Vacancy-mediated migration of chromium in Sc-Al compound ScAl [No. 221] (replacing aluminum, with an aluminum-site vacancy as its partner) was studied in PBEsol on r²SCAN geometries, where its μ(Cr) in the lowest-energy state equals 1.91 μ_B.

Within r2SCAN meta-GGA, the 13 non-hydroxyl O atoms (those within 4 Å of the defect) at interstitial H (charge +1; as a hydroxyl; nearest metals Zn at 2.5 Å, Zn at 2.5 Å, Zn at 2.5 Å, Zn at 2.6 Å and Zn at 2.8 Å) in a-In–Ga–Zn–O with cation ratio In:Ga:Zn = 5:1:6 (remark: not checked against measurements; a learned potential made the glass; includes a lasting rearrangement of the glass; without the cell's charged background, about 0.2 eV higher per unit of positive charge) is found to have a mean O 1s ΔBE (initial state, same atoms, defective minus defect-free) of 0.05 eV.

Lanthanum incorporated on the zirconium sublattice (LaZr) in zircon-type ZrSiO4 (charge 0, spin 1/2, about C1 symmetry, nucleus: La with 8 O at 2.32 to 2.48 Å, part of the defect, 4.87 Å from the atom with the most spin) was studied in HSE06 hybrid DFT (remark: the defect's images may have set the spin's place; the isotropic part lacks core polarization), where its smallest-magnitude principal value of the ¹³⁹La hyperfine tensor equals 4.22 MHz, its principal ¹³⁹La hyperfine coupling of second-largest magnitude equals 4.29 MHz and its lanthanum-139 principal hyperfine constant Azz (largest in magnitude) equals 26.5 MHz.

the reaction ScCp2Cl* → Sc(cyclo[CCHCHCHCH])CpCl* + H* on Al/Sc-terminated Al3Sc(111) precovered with 6.9 CH3 per nm² (slab area 2.03 × 10⁻¹⁴ cm² per cell) was studied in RPBE//rev-vdW-DF2 (remark: the barrier may be far too high, as the path may not begin at the reactant's lowest pose; the surface itself rearranges; the layer rearranges into a higher form than its reference, and a lower one may exist; it binds differently on the clean surface), where its ΔEa,app (covered − clean), with gas-phase reference states equals 1.82 eV.

the gas-phase reaction Cu(Me-amd) + OH → Cu(CH3NC(CH2)NCH3) + H2O (Me-amd: N,N'-dimethylacetamidinate) was studied in ωB97M-V//ωB97X-D3(BJ) (remark: this method missed its lab check on activation energies), where its enthalpy barrier at 298 K with respect to the free reactants on the doublet potential energy surface equals -65.7 kJ/mol.

An O atom (bonded to 2 Ga and 1 Zn; 2.77 Å from the defect) at interstitial H (charge +1; as a hydroxyl; nearest metals Zn at 2.3 Å, Ga at 2.4 Å, Zn at 2.5 Å, Ga at 2.7 Å and Ga at 3.2 Å) in amorphous gallium zinc oxide with an atomic Ga:Zn ratio of 2:1 was studied in r2SCAN meta-GGA (remark: such values missed their lab check; a learned potential made the glass; includes a lasting rearrangement of the glass), where its ¹⁷O C_Q equals 5.58 MHz and its asymmetry parameter of the nuclear quadrupole interaction equals 0.13.

Within PBEsol ΔSCF on r²SCAN+rVV10 geometries, a surface Si atom (bonded to 3 N, and to P of the adsorbate; 0.2 Å above the adsorbate-free surface's top heavy atom) beside intact adsorbed PH3 on bare β-Si3N4(10-10) (coverage 0.76 per nm²) (remark: its lab check passed, but had no case like this) is found to have a Si 2p3/2 core-level binding energy (CLBE, from the surface's pre-adsorption vacuum level, aligned to one measured peak) of 107.95 eV and a Si 2p3/2 binding energy shift relative to the substrate peak of 0.67 eV.

Within DD-PBE0 on HSE06 geometries, the zirconium-fluorine pair (ZrHf–FO) in monoclinic hafnium dioxide [No. 14] (charge 0, spin 1/2, on the O site with 3 Hf at a mean 2.08 Å, about C1 symmetry, nucleus: Hf with 7 O at 2.05 to 2.25 Å, 3.36 Å from the atom with the most spin) (remark: hardly checked against measurements for such a metal; the isotropic part lacks core polarization) is found to have a ¹⁷⁷Hf Fermi contact hyperfine interaction of 16.7 MHz and a ¹⁷⁷Hf anisotropic hyperfine parameter b (A∥ = a + 2b) of -0.44 MHz.